At the r²SCAN level, Sr3YRhO6 (R-3c) shows a calculated band gap of 2.63 eV.